Formula	Space group	System	Functional	Remark	Result
Co(CO)(ads) on (Al,Co)-terminated CoAl(110) with Al(CH3)(ads) already present at 6.6 nm⁻²	-	supercell area of 0.91 nm²	RPBE//rev-vdW-DF2	the same calculation in rev-vdW-DF2 missed its lab check on clean surfaces	E_form using solid Co and CH4, H2O and H2 gases as references 1.39 eV; E_ads − E_ads(clean surface), positive if weaker -0.72 eV
reaction Al(CH3CH(CH2)CH3)3* → Al(CH3CH(CH2)CH3)2* + CH3CH(CH2)CH3* on Al/Ni-terminated NiAl(110) precovered with 1.2 acac per nm²	-	1.64 nm² cell, acac: acetylacetonate	harmonic transition-state theory on optB88-vdW//rev-vdW-DF2	the same calculation in rev-vdW-DF2 missed its lab check on clean surfaces' barriers; the saddle has no imaginary mode on a rigid slab; may be too fast, as any rise to the separated fragments isn't counted	log10 of the forward rate constant in s⁻¹ at 200 °C 10.6; log10 of the forward rate constant in s⁻¹ at 300 °C 11.0; log10 of the forward rate constant in s⁻¹ at 400 °C 11.3; decadic logarithm of the reactive sticking coefficient at 300 °C in the absence of blocking by the layer 0.0
AlGaSb2	P-4m2	Rh dopant on a Ga site (RhGa), chemically ordered alloy, elemental reservoirs (Δμi = 0 for all species)	rev-vdW-DF2 with HSE06 band edges	a lower state may be missing; not checked against measurements	defect formation enthalpy with the Fermi energy at midgap 1.49 eV; favored charge state for the Fermi level at the gap center 0.00 e
(101)-oriented alpha-cristobalite SiO2 with 4.9 Q3 Si-OH surface sites per nm²	-	band of the Hf-N stretch of NH bonded to C and Hf (one mode per cell) at the reacting site after the step O-HfCl3* + MeNH2 → O-HfCl2(NHMe)* + HCl (earlier: HfCl4 binds at O-H and loses Cl as HCl), 1.6 nm² surface cell	rev-vdW-DF2	the product may have lower forms	avg. bond length (stretching bonds) 2.062 Å
the gas-phase abstraction SiH(N(CH3)2)3 + Br → SiH(N(CH2)(CH3))(N(CH3)2)2 + HBr	-	-	ωB97X-D3(BJ)	-	ΔrS(298 K, 1 bar) 36.5 J/(mol K); reaction zero-point energy change ΔE_ZPE -19.4 kJ mol⁻¹
complexation of aqueous [ReO3(OH)(H2O)] by C6H6O2 to form [ReO3(C6H5O2)(H2O)] with loss of H2O	-	ligand, in any protonation state: catecholate	ωB97M-V/SMD//B3LYP-D4 with 12 explicit outer waters plus a DLPNO-CCSD(T) correction found without them	not checked against measurements, and ωB97M-V/SMD's mean absolute error on binding constants is 2.5 log units; a species may have a lower form; a species often fell apart among outer waters	decadic logarithm of Keq at 25 °C 3.2
InGaZnO4	P2/m	Mg on Zn's site next to Zn on Ga's site, with its cations ordered, net spin 1 μB at charge 0 and 0 μB at charge -1	HSE06	such barriers missed their lab check, and real ones can be far lower	classical barrier for electron capture at charge state 0 (configuration-coordinate diagram) 0.32 eV
orthorhombic (Pca2_1) ZrO2(111) ferroelectric capacitor with Ru(0001) electrodes at zero bias	-	6 cation planes thick, hcp Ru strained to fit the film, abrupt single-domain model, polarization counted from cubic fluorite, with 1/2 H added for each outermost cation at its top interface, polarized away from the top interface	PBEsol on r2SCAN+rVV10 geometries	the same calculation in HSE06 missed its lab check	Schottky barrier for electrons ΦBn (P away from the contact) 1.44 eV; electron injection barrier at the electrode to which the polarization points 1.58 eV; p-type Schottky barrier with polarisation pointing away from the interface 2.36 eV; hole barrier height for polarization directed toward the interface 2.22 eV
TaB2	P6/mmm	Zr migration by the vacancy mechanism, on Ta's site, paired with a vacancy of Ta	r2SCAN	-	Bader charge of Zr in the lowest-energy configuration 1.64 e; magnetic moment of Zr in the lowest-energy state 0 μ_B; relaxation volume in the lowest-energy state -1.4 Å3; shortest Zr-B distance in the lowest-energy state 2.45 Å; shortest Zr-Ta distance in the lowest-energy state 3.10 Å
zinc blende GaN with Sr on 16.7% of the cation sites and Ti on 16.7% of the cation sites	-	stress-free, one quasi-random Ga32Sr8Ti8N48 cell	PBEsol	not checked against measurements	lattice constant a 4.671 Å
perovskite phase of LaLuO3	-	(111) epitaxial film at a biaxial misfit strain of -2%, P21/c phase	PBEsol	not checked against measurements	softest optical mode frequency at Γ (20 atoms per cell, LO-TO splitting not included) 77 cm⁻¹; frequency of the highest zone-center optical mode (20 atoms per cell, no LO/TO splitting) 653 cm⁻¹
interstitial H in amorphous In-Ga oxide (In:Ga = 1:2)	-	180-atom sample no. 6	DD-PBE0 + transition-state theory with r2SCAN prefactors	a learned potential made the glass; the activation energy is too high, to judge by measurements	log10 of the defect diffusion coefficient in cm²/s for charge state +1 at 100 °C -17.1
HfN	Fm-3m	He in an interstitial position (He(i)), lowest-energy site, He coordinated by 4 N and 4 Hf	r2SCAN	-	shortest He-N interatomic distance 2.02 Å; shortest He-Hf interatomic distance 2.07 Å; distance from He to the nearest ideal N lattice site 1.95 Å
(0001)-oriented β-Si3N4 with surface concentrations of 6.0 × 10¹⁴ NH2/cm² and 6.0 × 10¹⁴ NH/cm²	-	Si atom (in C4H13N2Si; bonded to H and 2 N, and to N of the surface) of the adsorbed product of the step N-SiH2(NHtBu)* + NH2 → N-SiH(NH2)(NHtBu)* + H (earlier: SiH2(NHtBu)2 binds at N-H and loses NHtBu as tBuNH2), 0.67 nm⁻² coverage	r2SCAN ΔSCF on r2SCAN+rVV10 geometries	not checked against measurements; the product may have lower forms	core-level Si 2p3/2 binding-energy shift (relative to Si bonded to 2 H and 2 N in gaseous SiH2(NHtBu)2) -1.15 eV; initial-state part of the Si 2p3/2 shift (relative to Si bonded to 2 H and 2 N in gaseous SiH2(NHtBu)2) -0.25 eV; final-state (screening) part of the Si 2p3/2 shift (relative to Si bonded to 2 H and 2 N in gaseous SiH2(NHtBu)2) -0.90 eV
clean (101) face of TiO2 in the anatase structure	-	C atom (bonded to 2 H, C and Al; one of 2 alike) of intact adsorbed AlEt3, 0.86 nm⁻² coverage	HSE06 ΔSCF on r2SCAN+rVV10 geometries	its lab check passed, but had no case like this; at best metastable, as a reacted form is lower	EB(C 1s) (adsorbate-free surface E_vac = 0, calibrated to one experimental line) 288.17 eV
gas-phase protolysis SiH(N(CH3)2)3 + HCl → SiHCl(N(CH3)2)2 + HN(CH3)2	-	-	PW6B95-D3(BJ)//ωB97X-D3(BJ)	the same calculation in ωB97M-V missed its lab check on activation energies	298 K activation enthalpy for the singlet channel measured from the separated-reactant asymptote -2.3 kJ mol⁻¹
fifth transition state in the aqueous cleavage of the Si-N bond of SiF3-NHSiH3 (a cluster model of silicon nitride) by F⁻	-	6 further explicit waters, etchant at 1 mol/L, associative path; at this point: Si-N breaks	B3LYP-D4/C-PCM	-	length of the Si–N bond to the leaving group 3.210 Å; unsigned wavenumber of the imaginary mode 54 cm⁻¹
bare AlN(10-10)	-	ordered monolayer of the phosphonic acid C6H6F9O3P (R-PO(OH)2 → RPO3H* + H*, R = 1H,1H,2H,2H-perfluorohexyl, H* on a surface anion), 2.16 molecules per nm², 1 per cell	r2SCAN+rVV10 on rev-vdW-DF2 geometries	this kind of calculation missed its lab check; such changes were mostly too negative; protons moved, so the layer isn't quite the equation's product	vacuum level shift ΔE_vac on coating, excluding band bending 1.36 eV
wurtzite ZnO	P63mc	Sc on Zn's site next to a vacancy of Zn, in the lowest form on its migration path	PBEsol	a rival form or path lies close; not checked against measurements	relaxation volume (charge state -1, electron reservoir at the VBM) 1.1 Å3; relaxation volume ΔV_rel of the -1 charge state, Fermi energy at the conduction band edge -0.5 Å3
monoclinic O2Zr	-	F–Nb complex (FO–NbZr), charge +1, spin 1/2, on the O site with 3 Zr at a mean 2.09 Å, about C1 symmetry, nucleus: O with 1 Nb at 2.14 Å and 3 Zr at 2.16 to 2.28 Å, 2.14 Å from the atom with the most spin	r2SCAN on HSE06 geometries	-	CQ(¹⁷O) -1.06 MHz; net unpaired spin inside the atomic Voronoi polyhedron 0.033 electrons
sapphire (Al2O3)	-	Zn–Zn complex (ZnAl–ZnAl), charge -1, spin 1/2, about C1 symmetry, nucleus: Al with 6 O at 1.86 to 1.97 Å, 1.86 Å from the atom with the most spin	HSE06	HSE06, which gave the structure, may spread the hole too far	²⁷Al CQ -1.71 MHz; asymmetry parameter η 0.47; net unpaired spin inside the atomic Voronoi polyhedron -0.004 electrons; l = 0 projected spin population in the atom's PAW sphere -0.002 electrons; p-orbital spin population in the atom's PAW sphere -0.003 electrons; integrated d spin density inside the atomic PAW sphere -0.001 electrons
GaN	-	Mn–N complex (Mn(Ga)–N(i)), lowest-energy configuration for each charge state	HSE06	not checked against measurements	lowest principal elastic dipole moment at charge +1 and EF = Ev (positive sign: defect expands the lattice) 4.9 eV; second-largest principal value of the elastic dipole tensor Pij at q = +1 with the Fermi level at the valence band edge (positive sign for expansion) 14.0 eV; highest elastic dipole principal value for the defect with charge +1, Fermi level at the top of the valence band (expansion positive) 20.9 eV
bare Ag(111) surface	-	ordered monolayer of the alkyne C12H5F17 (R-C≡CH → RCC* + ½ H2, R = 1H,1H,2H,2H-perfluorodecyl)	BEEF-vdW on rev-vdW-DF2 geometries	this kind of calculation missed its lab check	most stable coverage by energy per molecule (among 2.32, 2.78 and 3.47) 3.47 molecules/nm²
Si-O scission by HF(aq) in SiF3-OGa(OH)2(H2O) (Ga silicate cluster)	-	3 extra explicit H2O, [etchant] = 1 M, associative pathway	ωB97M-V/C-PCM//B3LYP-D4	this method missed its lab check; includes the metal's uptake of water; the metal may hold too few waters; forms with a further bridge, which can be much lower, were left out	G(reactant complex) − G(separated reactants) at 25 °C -11.4 kJ mol⁻¹; Gibbs free energy change at 25 °C from the separated reactants to transition state 1 (Si-F bond-forming step) 3.0 kJ mol⁻¹; G_rel of the 1st intermediate (adduct, T = 25 °C, referenced to separated reactants) -24.1 kJ mol⁻¹; ΔG of TS2 vs. separated reactants (H transfer, 25 °C) -13.5 kJ mol⁻¹; G_rel of intermediate 2 (adduct, 25 °C, reference: reactants at infinite separation) -17.3 kJ mol⁻¹; Gibbs free energy of TS3 (Si-O bond formation) relative to the separated reactants at 25 °C -4.2 kJ mol⁻¹
Nb monomer at a close-packed step on Pt(100)	-	-	transition-state theory on PBEsol with r2SCAN+rVV10's prefactor	the same calculation in r2SCAN+rVV10 missed its lab check on barriers; the adatom is metastable, as it's lower once it enters or rearranges the surface	hopping rate per path along the step edge, at its foot, at 25 °C 6.2e-06 s⁻¹; hopping rate per path along the step edge, at its foot, at 100 °C 0.025 s⁻¹; hopping rate per path along the step edge, at its foot, at 250 °C 310 s⁻¹; hopping rate per path along the step edge, at its foot, at 400 °C 57000 s⁻¹
third transition state (TS3) in the aqueous Br2 oxidation of the Ga-Sb bond of the Ga(OH)2(H2O)-SbH2 cluster model of GaSb	-	3 further explicit waters, etchant at 1 mol/L, multistep oxidation; at this point: Ga-Sb breaks	ωB97M-V/SMD//B3LYP-D4	-	Ga–Sb(leaving group) Wiberg bond index 0.33; central Ga atomic charge (IAO) 1.27 e; net atomic charge of the leaving Sb from IAO population analysis 0.67 e
Cu	Fm-3m	Mn-Ti pair (Mn on Cu's site and Ti on Cu's site), 108-site supercell, 4.40 Å apart, on lattice sites 4.37 Å apart, sharing 2 host neighbours	r2SCAN	-	change in relaxation volume upon pair formation -0.2 Å3; greatest distance moved by a host atom 0.05 Å; QTAIM atomic charge q(Mn) 0.72 e; shortest Mn-Cu interatomic distance 2.55 Å; off-centre shift of manganese relative to its lattice site 0.02 Å; QTAIM atomic charge q(Ti) 1.38 e
hydroxylated monoclinic HfO2(001), with 7.6 bridging OH per nm²	-	C atom (in C11H24HfN3; bonded to 3 H and N; C-N 1.46 Å; one of 4 alike) of reacted HfCp(NMe2)3 (turned into C11H24HfN3 (with H from the slab, on Hf and O)), coverage 0.95 per nm²	r2SCAN ΔSCF on r2SCAN+rVV10 geometries	not checked against measurements; other products may be lower	shift in C 1s core-electron binding energy (CEBE) from C coordinated to 3 H and one N in an isolated HfCp(NMe2)3 molecule 0.25 eV; initial-state C 1s binding-energy shift vs. C bound to 3 H and N in gas-phase CpHf(NMe2)3 1.29 eV; relaxation contribution to the C 1s XPS chemical shift relative to carbon bonded to 3 H and one N in gas-phase tris(dimethylamido)cyclopentadienylhafnium -1.04 eV
amorphous indium gallium zinc oxide with an atomic ratio of In:Ga:Zn = 1:3:2	-	O atom (bonded to 1 In and 3 Zn; to 1 In and 2 Zn without the defect; 2.97 Å from the defect) at interstitial H (charge -1; as a hydroxyl; nearest metals Ga at 2.4 Å, Ga at 2.7 Å, Ga at 2.7 Å, In at 2.7 Å and In at 2.8 Å)	HSE06 on r2SCAN geometries	such values missed their lab check; a learned potential made the glass; metals trap two of the electrons, and in HSE06 such forms are almost never as stable as charge +1	C_Q(¹⁷O) -2.61 MHz
amorphous indium gallium zinc oxide with an atomic ratio of In:Ga:Zn = 2:3:1	-	O atom (of a hydroxyl; neighbours Ga at 1.88 Å (which has 4 O), In at 2.17 Å (5 O); H at 0.983 Å; 0.98 Å from the defect) at an O vacancy holding two H (charge +2; as one H on metal and a hydroxyl; the missing O was bonded to 1 In and 2 Ga; nearest metals Ga at 1.9 Å, In at 1.9 Å, Ga at 3.1 Å, Ga at 3.2 Å and Ga at 3.6 Å)	LAK on r2SCAN geometries	such values missed their lab check; a learned potential made the glass; includes a lasting rearrangement of the glass	C_Q(¹⁷O) 7.08 MHz; electric field gradient asymmetry parameter 0.67
TiO2:Sr,Ta (α-PbO2 type, 1 Sr_Ti + 2 Ta_Ti per 16 f.u.)	-	lowest-energy configuration found, zero stress, space group P1	HSE06 on r2SCAN+rVV10 geometries	not checked against measurements; the α-PbO2-type cell is partly reconstructed; the α-PbO2-type cell's phonons weren't tested	calculated Eg 4.3 eV
amorphous indium gallium zinc oxide with an atomic ratio of In:Ga:Zn = 3:1:2	-	O atom (bonded to 2 In and 1 Ga; 3.15 Å from the defect) at two interstitial H from a split H2 (charge 0; as one H on metal and a hydroxyl; the metals nearest to either H are Zn at 1.6 Å, Zn at 1.9 Å, Ga at 2.3 Å, Zn at 2.5 Å and In at 2.7 Å)	r2SCAN	not checked against measurements; a learned potential made the glass; includes a lasting rearrangement of the glass; with the core hole its sign may differ	initial-state oxygen 1s core-electron binding energy minus its mean value in the film without defects 0.08 eV; change in the atom's initial-state O 1s binding energy on introducing the defect 0.11 eV